When Hf replacing Zr (Hf_Zr) in intermetallic ZrCu5 [P6/mmm] (1/6 substitution) is calculated with PET-MAD-S 1.6 (machine-learned potential), the ΔE_sub is 0.2 eV. We ran MS1 on Si substituting for Sn (next to 4 Ge) in SnGe [R-3m] (1 in 16) (remark: doubtful: it includes the strain energy of another functional's geometry) and found that its ΔE_sub is 0.3 eV.